Simulation summary

H transfer to the surface (SiH$_{3}$N(CH$_{3}$)$_{2}$* → SiH$_{2}$N(CH$_{3}$)$_{2}$* + H*) on the Si-terminated (112) slab of tetragonal WSi$_{2}$ with a preadsorbed W layer of 18.5 atoms nm⁻², 1.24 nm² cell
functional: rev-vdW-DF2
remark: the saddle has no imaginary mode on a rigid slab; the layer is metastable
length of the breaking Si-H bond in the transition state: 2.71 angstrom
q$_{ads}$(TS), net Bader charge: -0.90 e
change in forward activation energy on including zero-point energy: -0.04 eV